Simulation summary

Crystal	Symmetry	System	Method	Remark	Lattice contribution to the thermal conductivity at 200 K [W/(m·K)]	Lattice contribution to the thermal conductivity at 400 K [W/(m·K)]	Lattice contribution to the thermal conductivity at 600 K [W/(m·K)]
bixbyite In₂O₃	#206	Se dopant on an O site (Se_{O}), 1×10²⁰ cm⁻³ defects in the +4 charge state, Se displaced on relaxation into an interstitial–vacancy-like pair, without phonon–carrier scattering	r²SCAN + T-matrix and Boltzmann transport	this method missed its lab check on dopants that give free carriers; the defect's scattering is probably a little low	10.3	6.10	4.59
α-Al₂O₃	-	Si interstitial (Siᵢ), +2 charge state, 1 × 10²⁰ defects per cm³, excluding scattering by free carriers, isotropic average	HSE06 (partly with r²SCAN force constants) + T-matrix and Boltzmann transport	the same calculation in r2SCAN missed its lab check on dopants that give free carriers; the defect's scattering is probably a little low	38.1	18.7	13.2
3C-SiC	#216	Au dopant on a C site (Au_{C}), 1×10²⁰ cm⁻³ of defects in the +1 charge state, neglecting phonon-carrier scattering	r²SCAN + T-matrix and Boltzmann transport	this method missed its lab check on dopants that give free carriers; the defect's scattering is probably a little low; rough, as its electronic state depends on the k-points	167	125	98.2
rutile SnO2	P42/mnm	Ga on Sn's site, charge +1, no free-carrier scattering, 1e20 defects/cm³, averaged over directions	PBEsol (partly with r²SCAN force constants) + T-matrix and Boltzmann transport	the same calculation in r2SCAN missed its lab check on dopants that give free carriers; the defect's scattering is probably a little low	36.8	20.0	13.8
diamond cubic Si	Fd-3m	Te on Si's site, neutral, 1e20 defects/cm³	r²SCAN + T-matrix and Boltzmann transport	this method missed its lab check; rough, as its electronic state depends on the k-points; sensitive to a small gap between the defect's levels	76.6	46.7	34.6